Task: estimate the ωB97M-V//ωB97X-D3(BJ) result for the separation of Rh(NH2)⁺ into Rh⁺ and NH2 fragments in vacuum (remark: not checked against measurements; an atom's spin-orbit lowering may be too small).
Answer: fragmentation energy at 0 K 2.33 eV

Task: estimate the ωB97M-V//ωB97X-D3(BJ) result for the gas-phase dissociation Sn(OH)(dmamp)⁻ (rearranged) → Sn(dmamp) + OH⁻ (dmamp: 1-dimethylamino-2-methyl-2-propoxo) (remark: not checked against measurements).
Answer: fragmentation energy at 0 K 2.51 eV